First-principles data

[DFT-PBEsol] hexagonal CaYPt4Sn2 (P-6m2), (11-20) slab, 11.3-Å-thick slab: near-Fermi-level density of states (DOS, window half-width ≈ 0.2 eV) = 0.530 states/eV per atom
[DFT-r2SCAN] orthorhombic SnGe3 (Imm2), (110) slab, 11.9-Å-thick slab passivated with hydrogen: electron affinity (EA) = 3.8 eV
[M06-SX] monoclinic Hf2TiGeO8 (P2/m), neutral oxygen vacancy defect (VO) (next to 1 Hf and 2 Ti), calculated in a cell of 24 atoms: theoretical largest E_g near the Fermi energy = 2.869 eV, theoretical highest occupied to lowest unoccupied eigenvalue gap = 0.926 eV, total magnetic moment per cell = 2 μB, maximum spin magnetic moment on a single atom = 0.625 μB
[DFT-HSE06] rhombohedral La2AsSb (R-3m), substitutional selenium impurity at the arsenic site (SeAs), on 1 of 7 sublattice sites (remark: doubtful: the average over energy may be far from the value at the Fermi level itself, and can even change the other way): near-Fermi-level density of states (DOS, window half-width ≈ 0.4 eV) = 0.127 states/eV per atom